Computed values

Crystal, System, Theory, Remark, net Bader charge of the nickel atom in the ground state [e], "Q_Bader of Ni (final state, incl. core-hole charge) [e]"
bare NiAl(110), "surface Ni atom (bonded to 6 Al and 4 Ni, and to C of the adsorbate; level with the adsorbate-free surface's top heavy atom) beside reacted COS (split into CO (on Ni) and S (on Al and Ni)), coverage 1.08 per nm²", r2SCAN on r2SCAN+rVV10 geometries, other products may be lower, -1.22, -0.55
clean NiSi(010) slab (Miller indices referred to the Pnma cell with b shortest), "surface Ni atom (bonded to 5 Si, and to Al of the adsorbate; 0.1 Å below the adsorbate-free surface's top heavy atom) beside intact adsorbed AlMe2Cl, adsorption density 0.89 nm⁻²", r2SCAN on r2SCAN+rVV10 geometries, "the thin slab distorts; the surface is metastable, as it has a lower form; at best metastable, as a reacted form is lower", -0.70, -0.28